Calculated properties

- Rh8Co (I4/mmm), (001) surface, 5.6 Å film: DFT (r2SCAN) (remark: not the ground state; doubtful) workfunction 4.9 eV
- LaYAu4, (101) film, about 10 Å thick, with Cu for the outermost Au: DFT-PBEsol workfunction 3.7 eV
- BaAs3 (P21/c), (110) surface, 9.9 Å film: hybrid DFT (HSE06) workfunction 3.5 eV
- cubic Co-Ni-Cu-Al compound CoNiCuAl (F$\bar{4}$3m), (110)-oriented surface, 4.0 Å film: r2SCAN+SOC (remark: doubtful) workfunction 4.6 eV
- lanthanum gold germanide (LaAuGe), (11$\bar{2}$0) slab, about 9 Å thick (on the ordered crystal's own axes): hybrid DFT (HSE06) workfunction 3.6 eV
- tetragonal ytterbium ruthenium germanide (YbRu$_{2}$Ge$_{2}$) (I4/mmm), (100)-oriented surface, 6.3 Å film: DFT (LDA) workfunction 4.5 eV
- Ti2Pd, (101) film, about 12 Å thick, with Bi for the outermost Ti: DFT-PBEsol workfunction 4.4 eV
- rhombohedral Ni-Fe compound Ni$_{3}$Fe (R$\bar{3}$m), (11$\bar{2}$0)-oriented surface, 4.9 Å film: HSE12s (remark: doubtful) workfunction 4.1 eV